{"compound": "aqueous cleavage of the Si-H bond of Si(OSiH3)(SiH3)(OH)-H (a cluster model of silicon with oxygen) by water", "system": "alt. to lowest path found, associative mechanism, pure H₂O, 3 additional explicit H₂O", "method": "DLPNO-CCSD(T)/CBS//B3LYP-D4 plus ωB97M-V/SMD solvation", "remark": "this method missed its lab check", "Gibbs energy barrier at 25 °C (largest rise from the reactants or any minimum reached first) [kJ/mol]": 107.7}
{"compound": "MeSH adsorbed on bare anatase TiO2(101)", "system": "intact molecule, surface coverage 0.86 nm^-2", "method": "rev-vdW-DF2//r²SCAN+rVV10", "remark": "not checked against measurements", "adsorption energy (negative if bound) [eV]": -0.85}
{"compound": "the aqueous oxidation of the Ge-Ge bond of GeH(GeH3)F-GeH3 (a cluster model of germanium) by peracetic acid", "system": "3 further explicit waters, etchant at 1 mol/L, multistep oxidation", "method": "r²SCAN-D4/SMD//B3LYP-D4", "remark": "this method missed its lab check", "Gibbs energy of the reactant complex relative to the separated reactants (25 °C) [kJ/mol]": 25.6, "Gibbs energy of the intermediate relative to the separated reactants (adduct, 25 °C) [kJ/mol]": 48.3, "Gibbs energy of the second transition state relative to the separated reactants (Ge-O forms, Ge-Ge breaks and O-O breaks, 25 °C) [kJ/mol]": 69.7, "Gibbs energy of the product complex relative to the separated reactants (25 °C) [kJ/mol]": -341.3}
{"compound": "Lu2Ni12P7", "space_group": "P-6", "system": "r2SCAN structure", "method": "r²SCAN+SOC + Boltzmann transport with a constant mean free path", "remark": "not checked against measurements", "transverse orbital magnetoresistance Δρ/ρ (averaged over three axes, with field times mean free path at 100 T nm) [%]": 2.5, "transverse orbital magnetoresistance Δρ/ρ (averaged over three axes, with field times mean free path at 1000 T nm) [%]": 79, "longitudinal orbital magnetoresistance Δρ/ρ (averaged over three axes, with field times mean free path at 100 T nm) [%]": 1.3, "longitudinal orbital magnetoresistance Δρ/ρ (averaged over three axes, with field times mean free path at 1000 T nm) [%]": 25}
{"compound": "Cu", "space_group": "Fm-3m, #225", "system": "under [110] uniaxial tensile stress", "method": "RPBE", "remark": "the same calculation in r2SCAN missed its lab check", "ideal tensile strength (first peak of the true stress) [GPa]": 4.43}
{"compound": "amorphous In-Ga-Zn oxide (In:Ga:Zn = 2:1:2)", "system": "O atom (neighbours Ga at 1.87 Å (which has 4 O), Ga at 1.89 Å (4 O), Zn at 1.94 Å (4 O); 2.47 Å from the defect) at an O vacancy (charge +1; the missing O was bonded to 1 In, 1 Ga and 1 Zn; nearest metals Ga at 1.7 Å, Zn at 1.9 Å, In at 2.1 Å, Zn at 3.3 Å and In at 3.4 Å)", "method": "HSE06 on r²SCAN geometries", "remark": "not checked against measurements; a learned potential made the glass; this form is never the stable one in HSE06", "isotropic ¹⁷O hyperfine coupling [MHz]": -66.4, "principal ¹⁷O hyperfine value (smallest in size) [MHz]": -57.7, "principal ¹⁷O hyperfine value (middle in size) [MHz]": -57.9, "principal ¹⁷O hyperfine value (largest in size) [MHz]": -83.8}
{"compound": "FE BaTiO₃ (tetragonal, P4mm, (001) orientation) between the Ru-terminated faces of two RuAl(001) electrodes shorted together", "system": "16 cation planes thick, ending in TiO2 below and BaO above, CsCl-type RuAl strained to fit the film, abrupt single-domain model, at the bottom electrode", "method": "PBEsol with a finer k-mesh on r²SCAN+rVV10 geometries", "remark": "the same calculation in r2SCAN+rVV10 missed its lab check; the electrode is strained by up to 5.9%; carriers spilled into the film in r2SCAN+rVV10, so barriers and fields reflect a pinned band edge, not the interface; includes any change in the interface's bonding", "change in the electron barrier on polarization switching (pointing away from the electrode minus toward it) [eV]": 0.45}
{"compound": "polar o-Hf₀.₅Zr₀.₅O₂ co-doped on the cation sublattice with Y (12.5%) and W (6.25%)", "system": "stress-free, one Hf₁₃Zr₁₃Y₄W₂O₆₄ SQS, monodomain, 1 = long axis, 3 = polarization direction with fluorite as the nonpolar reference", "method": "r2SCAN", "remark": "not checked against measurements", "piezoelectric constant d33 [pm/V]": -2.6, "piezoelectric constant d31 [pm/V]": -7.0, "piezoelectric constant d32 [pm/V]": -1.8, "piezoelectric constant d15 [pm/V]": -5.7, "piezoelectric constant d24 [pm/V]": 6.7, "piezoelectric constant d33,f of a clamped film (along c) [pm/V]": -4.85}
{"compound": "bare Mo(110)", "system": "C atom (bonded to 3 H and O) of intact adsorbed SiMe3(OMe), coverage 0.89 per nm²", "method": "r²SCAN on r²SCAN+rVV10 geometries", "Bader charge of C (ground state) [e]": 0.40, "Bader charge of C (with the core hole, counting its charge) [e]": -0.64, "adsorbate's gain of Bader electrons with the core hole (which overstates the charge transfer)": 0.46}
{"compound": "heavily doped InGaZnO₄ (R3m) in which 3.1×10²¹ lutetium atoms per cm³ replace 25% of the zinc atoms", "system": "layered Ga/Zn ordering, periodically repeated neutral impurities, r2SCAN lattice of the pure host crystal, spin-orbit coupling not included", "method": "r2SCAN", "remark": "the same calculation in HSE06 missed its lab check", "optical effective mass along c (undoped host with as many electrons in rigid bands) [m_e]": 1.01, "optical effective mass perpendicular to c (undoped host with as many electrons in rigid bands) [m_e]": 0.561}
{"compound": "gaseous ZrF4(OH2)", "system": "name: aquatetrafluorozirconium", "method": "ωB97M-V//ωB97X-D3(BJ)", "F 2p share of the orbital emptied by vertical ionization [%]": 59, "O 2p share of the orbital emptied by vertical ionization [%]": 40, "root-mean-square radius of the orbital emptied by vertical ionization [Å]": 2.0}
{"compound": "am-Ga₂O₃", "system": "Ga atom (bonded to 4 O; to 5 O without the defect; 2.26 Å from the defect) at an O vacancy (charge 0; the missing O was bonded to 4 Ga; nearest metals Ga at 1.5 Å, Ga at 1.8 Å, Ga at 2.3 Å, Ga at 2.3 Å and Ga at 3.4 Å)", "method": "LAK on r²SCAN geometries", "remark": "such values missed their lab check; a learned potential made the glass", "quadrupole coupling C_Q of ⁷¹Ga [MHz]": 19.2}
{"compound": "regular hafnium-oxygen bond near the interface of amorphous HfO₂ on amorphous Al₂O₃", "system": "1.3 Å into the amorphous HfO2 from interface 1, total charge 0, reaction: Hf-O + H2 → Hf-H + H-O", "method": "RPBE", "remark": "one path at one site in one model; the bonds that change differ from those named; not checked against measurements", "energy of the initial state relative to the neutral site alone and H2 in the gas [eV]": 1.66, "energy of the transition state relative to the neutral site alone and H2 in the gas [eV]": 1.81, "energy of the final state relative to the neutral site alone and H2 in the gas [eV]": 1.11}
{"compound": "polar o-ZrO₂ co-doped on the cation sublattice with Sr (3.12%) and Mo (3.12%)", "system": "fully relaxed Zr₃₀SrMoO₆₄ supercell, one special quasi-random structure", "method": "LDA", "remark": "not checked against measurements", "Hill bulk modulus [GPa]": 209, "Hill shear modulus [GPa]": 103}
{"compound": "reaction Al(CH₃CH(CH₂)CH₃)F₂* → AlF₂* + CH₃CH(CH₂)CH₃* on Al/Rh-terminated RhAl(110)", "method": "harmonic transition-state theory on RPBE//rev-vdW-DF2", "log10 of the forward rate constant in s⁻¹ (200 °C)": 5.9, "log10 of the forward rate constant in s⁻¹ (300 °C)": 7.1, "log10 of the forward rate constant in s⁻¹ (400 °C)": 8.0, "log10 of the backward rate constant in s⁻¹ (300 °C, per site at unit coverages)": 8.1, "log10 of the reaction probability per collision from the gas (300 °C)": -3.0}
{"compound": "polar o-phase (Pca21) ZrO₂ (111) layer between two grounded Rh (111) contacts", "system": "sharp-interface monodomain model, 6 cation planes, fcc Rh strained to the film's in-plane cell, cubic fluorite reference for P", "method": "RPBE on r²SCAN+rVV10 geometries", "remark": "the same calculation in HSE06 missed its lab check", "electron barrier (interface that the polarization points away from) [eV]": 1.68, "electron barrier (interface that the polarization points toward) [eV]": 1.79, "hole barrier (interface that the polarization points away from) [eV]": 2.24, "hole barrier (interface that the polarization points toward) [eV]": 2.13}
{"compound": "fluorinated α-Al2O3(0001), with 15.3 F per nm²", "system": "ligand transfer F* + NbCl5 → Cl* + NbFCl4, which hands Cl to a top Al atom (originally bonded to 3 O and 3 F), 1.37 nm² cell", "method": "HSE06-D3(BJ)//r²SCAN+rVV10", "remark": "not checked against measurements; a surface atom is also pulled from its site; the product has a lower form", "reaction energy (from the separated reactants to the separated products) [eV]": 2.56}
{"compound": "gas-phase dissociative electron attachment e⁻ + BMeBr2 → BMeBr + Br⁻", "method": "CCSD(T)//ωB97X-D3(BJ)", "remark": "not checked against measurements", "thermochemical threshold energy at 0 K [eV]": 1.09}
{"compound": "isolated slab with 6 metal-atom layers built from bulk P21/c HfO₂ in the (-111) orientation", "system": "bare slab, 2 Gd_Hf + 1 V_O per 44 Å² cell, Gd in the middle layers", "method": "one-shot HSE06 on r²SCAN+rVV10 orbitals and geometries", "remark": "not checked against measurements", "solution energy (taking up bixbyite Gd2O3 and giving off monoclinic HfO2) [eV per Gd]": 0.796}
{"compound": "N on O's site in amorphous In-Ga-Zn oxide (In:Ga:Zn = 1:4:1)", "system": "at an O site originally bonded to Ga at 1.82 Å, Ga at 1.83 Å, Zn at 2.02 Å", "method": "r2SCAN", "remark": "a learned potential made the glass; not checked against measurements, and a related check on crystals missed; a single hole may be bound too weakly; one site in one model; includes a lasting rearrangement of the glass; in a larger cell the conduction band may take its electrons", "effective correlation energy U [eV]": 1.01}
{"compound": "(CH₃)₃CN* → CH₃C(CH₂)(CH₃)N* + H* on the N-terminated ε-TaN(10-11) surface", "method": "harmonic transition-state theory on rev-vdW-DF2", "remark": "this method missed its lab check on barriers", "log10 of the forward rate constant in s⁻¹ (200 °C)": 1.6, "log10 of the forward rate constant in s⁻¹ (300 °C)": 3.4, "log10 of the forward rate constant in s⁻¹ (400 °C)": 4.7, "log10 of the backward rate constant in s⁻¹ (300 °C, per site at unit coverages)": -0.8}
{"compound": "bixbyite-type In₂O₃(111) prehydroxylated with 3.4 OH/nm² in bridge sites, after uptake of 2.3 HCl/nm²", "system": "surface unit cell of 1.78 nm²", "method": "r²SCAN+rVV10", "remark": "a rebuilt layer, which a real surface needn't reach", "mean Bader charge (added Cl bonded to 2 In) [e]": -0.68, "mean Cl-In bond length (added Cl bonded to 2 In) [Å]": 2.703}
{"compound": "aqueous cleavage of the Ge-O bond of GeH(GeH3)2-OH (a cluster model of germanium) by H2O2 (keeping its O-O bond)", "system": "microsolvated by 3 extra waters, 1 mol/L etchant, associative route", "method": "LC-ωPBE-D3(BJ)/SMD//B3LYP-D4", "remark": "this method missed its lab check", "Gibbs energy barrier at 25 °C (largest rise from the reactants or any minimum reached first) [kJ/mol]": 98.6, "log10 of the Eyring rate per bond in s⁻¹ (25 °C, 1 mol/L of etchant)": -4.5}
{"compound": "ordered Hf₀.₅Zr₀.₅O₂", "space_group": "Pc, #7", "system": "C–H defect pair (C(O)–Hᵢ), polar orthorhombic phase, Hf and Zr in alternate (001) planes, charge -1, at a 4-fold site of O, C1 symmetry, local vibrational mode: the highest of 3, mainly a stretch of C-H", "method": "r2SCAN", "share of the mode's kinetic energy (on the defect's H)": 0.92, "share of the mode's kinetic energy (on the defect's C)": 0.08}